When VMoCr2Ge (space group R3m) (no spin) is calculated with r2SCAN, the volume is 12.9 Å³/atom. We ran r2SCAN on KEuFe4As4 (space group P4/mmm) and found that its largest atomic moment is 6.78 μB, its magnetisation is 0.00 T, its size of the spin polarisation at Fermi level is 0.0 % and its lead of parallel spins over the best other order is -126 meV per magnetic atom. We ran r²SCAN+U on Cr1 F6 Mo1 (space group R-3) and found that its largest atomic moment is 2.38 μB, its magnetisation is 0.00 T and its lead of parallel spins over the best other order is -7.8 meV per magnetic atom. When chalcopyrite copper iron sulfide is calculated with r2SCAN, the magnetic moment is 0.00 μB/atom. When manganese dioxide (MnO2) (space group P2/m) is calculated with PET-OMat, the rise of pressure for each kelvin at fixed volume and 300 K by a learned potential is 1.24 MPa/K. We ran r2SCAN on Ce3 Fe2 O9 (space group P4/mmm) and found that its magnetic moment is 0.00 μB/atom. When Br1 Cr1 Li2 Se2 (space group R-3m) is calculated with r²SCAN+rVV10, the volume is 18.6 Å³/atom. We ran r2SCAN on Pd3Pt3Cu2Zn4 (space group P4/mmm) and found that its bulk modulus is 182 GPa. We ran r²SCAN+rVV10 on Ac2 Cs2 Pb1 S5 (space group R3m) and found that its volume is 33.0 Å³/atom. We ran HSEsol on Cl1 I2 In1 Sn1 (space group Cm) and found that its computed least direct gap is 2.28 eV, its computed band gap with spin-orbit coupling is 2.03 eV, its density is 4.07 g/cm³ and its energy above competing phases is 72 meV/atom. When half-Heusler MnIrSn is calculated with r2SCAN, the computed band gap is 0.00 eV. When Ni2 Sb1 Zr1 (space group P6_3/mmc) is calculated with PBE, the magnetic moment is 0.00 μB/atom.